{"formula": "bare β-Ga2O3(010)", "case": "F atom (in F3Si; bonded to Si, and to Ga of the surface) of reacted SiF4 (split into F3Si (on Ga and O) and F (on Ga)), coverage 0.73 per nm²", "xc": "r²SCAN+rVV10", "remark": "the surface is metastable, as it has a lower form; other products may be lower", "bonded F–Si distance [Å]": 1.63, "F–Ga(surf) bond length [Å]": 2.13, "height h above the top non-H atom of the adsorbate-free slab [Å]": 1.4}
{"formula": "β-Si3N4(0001) surface with 6.0 F and 6.0 NH per nm²", "case": "surface F atom (bonded to Si, and to Zr of the adsorbate; level with the adsorbate-free surface's top heavy atom) beside intact adsorbed ZrCl4, adsorbed at an areal density of 0.67/nm²", "xc": "r²SCAN+rVV10", "bonded F–Si distance [Å]": 1.63, "surface–adsorbate F–Zr bond length [Å]": 2.42}
{"formula": "F-capped Si(111) with F bonded 1:1 to the top-layer Si atoms", "case": "surface F atom (bonded to Si, and to Zr of the adsorbate; level with the adsorbate-free surface's top heavy atom) beside reacted ZrCl4 (split into Cl3FZr (with F from the slab, on F) and Cl (on Si)), adsorbed at an areal density of 0.87/nm²", "xc": "r²SCAN+rVV10", "remark": "an idealized termination; other products may be lower", "bonded F–Si distance [Å]": 1.65, "surface–adsorbate F–Zr bond length [Å]": 2.54}
{"formula": "HfSiO4", "sg": "I4_1/amd", "case": "Y_Hf-F_O, q = 0, point group Cs", "xc": "RPBE at r²SCAN's lattice", "F–Si bond length at the defect [Å]": 1.662}
{"formula": "4H-SiC", "sg": "P6_3mc", "case": "v_Si-F_C, 4H, q = -2, point group C1 (approximately Cs)", "xc": "HSE06 at r²SCAN's lattice", "F–Si bond length at the defect [Å]": 1.625}